First-principles data

PET-OMAD-S (machine-learned potential) predicts that PtCuAl₂ in P3̄m1, #164 has a c11 of 96.21 GPa, a c12 of 116.1 GPa, a c13 of 85.94 GPa, a c33 of 238.5 GPa and a c44 of 50.76 GPa.

PBE+D3(BJ) gives HfTaSe₄ in P2/m, #10 (biaxial ε_∥ = +2.4%, (100) plane) a computed energy band gap of 0.00 eV.

PET-MAD-S 1.6 (machine-learned potential) predicts that Hf3Zr3CN5 in Cm has an E_form of -1.79 eV per atom.

LDA gives In₅P₂As₂Sb in I4̄m2, #119 an E_form of -0.16 eV per atom.